First-principles data

The (010) surface of BaMnF4 [Cmc21] (15.1 Å film) was studied in HSE06 (remark: not the ground state), where its EA equals 1.34 eV.